Calculated properties

| Compound | Space group | System | measured | Theory | Remark | Result |
|---|---|---|---|---|---|---|
| CoNiCdGe | P4mm | (110) surface, 4.0 Å film | - | DFT (LDA) | doubtful: it includes the strain energy of another functional's geometry | surface energy 1.51 J/m2 |
| LaCoAl4 | Pmma | neutral Al on the Co site (AlCo), 24-atom supercell, referenced to the pure elements | - | DFT-PBEsol | - | defect formation energy 2.68 eV |
| YSc2N3(010) slab | Immm | 9.3-Å-thick slab | - | DFT-PBEsol | - | electron affinity 3.31 eV |
| ScInN2 | - | thin film exposing the (11-20) face, ~8 Å thick ({110} of the parent cubic lattice) | - | DFT-HSE06 | - | electron affinity 3.52 eV |
| YScInN3 | Imm2 | neutral missing Sc atom (VSc), calculated in a cell of 30 atoms | - | DFT-PBEsol | doubtful: the moment doesn't fit the electron count, so bands are partly filled on this k-mesh | net spin moment of the cell 1.399 μB; largest spin moment on one atom 0.148 μB |
| B4P3N | P63mc | - | - | DFT-PBEsol | - | density 3.109 g/cm³; mean distance to the nearest neighbour 1.734 Å; lattice constant a 6.069 Å; lattice constant c 5.030 Å; mean distance from N to its 4 nearest neighbours 1.631 Å; mean distance from P to its 4 nearest neighbours 1.957 Å |
| Cu3VSe3S | R3m | - | - | PET-OMat-S (machine-learned potential) | - | shear modulus (Hill average) 21.28 GPa; Young's modulus (Hill average) 53.63 GPa; highest zone-centre vibration of the computed cell 411.9 cm⁻¹; energy of mixing from Cu3VSe4 and Cu3VS4 in the P-43m structure -2.126 meV/atom; Poisson's ratio (Hill average) 0.260; longitudinal speed of sound in a polycrystal 3.655 km/s |
| Zr | - | thin film exposing the (10-10) face, about 11 Å thick, with niobium in place of the outermost zirconium | - | DFT (LDA) | - | density of states within about 0.2 eV of the Fermi level 1.615 states/eV per atom |
| YB12(001) slab | Fm-3m | 7.5-Å-thick slab | YB12 (Fm-3m): work function 4.6 eV | DFT-PBE | - | work function 5.19 eV |
| NaMo3Se3 | P63/m | - | - | DFT-PBE | doubtful: it includes the strain energy of another functional's geometry | energy of formation -0.63 eV/atom |
| GaAl2 | I4/mmm | - | - | SCAN | doubtful: it includes the strain energy of another functional's geometry | energy of formation 0.02 eV/atom |
| WMoSi4 | Cmmm | - | - | DFT-PBEsol | - | elastic Debye temperature 676.6 K |